r2SCAN run on calcite lutetium borate (11-26) surface (space group R-3c) finished: surface energy σ = 1.10 J/m²
r2SCAN run on CuSb (11-22) surface (space group P63/mmc) finished: surface energy σ = 0.64 J/m²
r2SCAN+rVV10 run on Hg2ZnSe2S (space group Cmc21), (010) surface finished: surface energy σ = 0.37 J/m²
r2SCAN run on Cu3CoY4 (101) surface (space group Pm) finished: surface energy σ = 1.16 J/m²
r2SCAN run on Fe6LiGe4 (01-12) surface (space group R-3m) finished: surface energy σ = 1.34 J/m²
r2SCAN+rVV10 run on In5NiHo (100) surface (space group P4/mmm), without spin polarization finished: surface energy σ = 1.02 J/m²
r2SCAN run on Na2Se2O7 (space group P-1), (001) surface finished: surface energy σ = 0.23 J/m²
r2SCAN run on Al2InP3 (021) surface (space group Cc) finished: surface energy σ = 1.11 J/m²